Simulation summary

Calculations on Co10 Mg1 Si5 Zn4 [No. 123] with r2SCAN meta-GGA yield a net spin moment of 0.00 μB per atom.
With r²SCAN+rVV10, we obtain for Al6 Au2 Ti3 Zn1 [No. 123] an average volume per atom of 15.4 A^3/atom.
Calculations on Ag3 Au1 Bi3 Cr16 Na1 O56 [No. 79] with r2SCAN meta-GGA yield an average volume per atom of 14.6 A^3/atom.
With an optimally tuned hybrid (PBE-based), we obtain for Er1 S3 Tl1 Zn1 [No. 63] (remark: 4f levels left out) an excess of the minimum direct energy gap over Eg as predicted by the optimally tuned hybrid of 0.15 eV, an optimally tuned αSR of 30.1 % and a Wannier function spread (tuning orbital) of 2.51 Å².
Calculations on Cs1 Hf4 N10 Th1 Zr4 [No. 164] with r2SCAN meta-GGA yield an average volume per atom of 13.4 A^3/atom.
With r²SCAN+U, we obtain for Hf1 Mg2 O6 Ti1 [No. 73] a bulk modulus K of 171 GPa.
With r²SCAN+rVV10, we obtain for Al2 Hg1 Se2 [No. 187] an E_f of -0.61 eV/atom.
Calculations on K2SnS3 [Pnma] with HSE06 hybrid DFT yield a theoretical bandgap of 1.83 eV.
Calculations on HgIr2Se4 [Fd-3m] with r2SCAN meta-GGA yield a bulk modulus K of 98 GPa.
With r2SCAN meta-GGA, we obtain for Cu1 Li1 Sc2 Se4 [No. 11] a net spin moment of 0.00 μB per atom.
With the study of adsorption in HSE06 (starting from r²SCAN+rVV10's structures), we obtain for a Re1 Te2(001) slab [No. 2] an adsorption energy E_ads of CO calculated with the HSE06 hybrid functional of 0.00 eV.
With r2SCAN meta-GGA, we obtain for C1 Ta2 [No. 60] a shear modulus of 146 GPa and an E of 373 GPa.